When Fe1 Ge3 La1 (space group I4mm) is calculated with DFT-r2SCAN, the computed E_gap is 0.0 eV. We ran DFT-HSE06 on Mg2C3 (space group Pnnm) and found that its computed E_gap is 2.4 eV.